compound & case & functional & remark & segregation energy from the ninth atomic layer to the top atomic layer (a covered site) (negative if favourable) [eV] & segregation energy from the ninth atomic layer to the top atomic layer (a threefold site next to one anion) (negative if favourable) [eV] & segregation energy from the ninth atomic layer to the third atomic layer (negative if favourable) [eV] & segregation energy from the ninth atomic layer to the fifth atomic layer (negative if favourable) [eV] & segregation energy from the ninth atomic layer to the seventh atomic layer (negative if favourable) [eV] \\
\hline
H-covered GaP(001), 2×2 reconstructed & neutral As atom on P's site, every dimer bearing a single H, lateral cell area of 1.18 nm² & rev-vdW-DF2//r2SCAN+rVV10 & r2SCAN+rVV10 missed its lab check & 0.10 & -0.31 & -0.16 & -0.02 & -0.03 \\